1. Ca3Al2GaSi2NbO14 (C2): DFT-LDA (remark: doubtful: it includes the strain energy of another functional's geometry) excess enthalpy over a mechanical mixture of P321 Ca$_3$Al$_3$Si$_2$NbO$_{14}$ and P321 Ca$_3$Ga$_3$Si$_2$NbO$_{14}$ 0.454 meV per atom